{"compound": "CuRhSe4", "space_group": "#10", "system": "(100) surface plane, slab thickness = 9.6 Å", "method": "PBEsol+DMFT", "largest paramagnetic-state d-shell local moment at long times [μB]": 0.050, "max. instantaneous d moment [μB]": 1.204, "quasiparticle mass enhancement": 1.022}
{"compound": "Al5Ga2As4Sb3", "space_group": "#160", "system": "neutral Sb-site vacancy (site 3 of 3), vs. pure elements, 42 atoms/cell", "method": "DFT-PBEsol", "remark": "doubtful: it relaxed to a cell whose proportions differ from the given one's by over 8%", "defect formation energy [eV]": 2.57}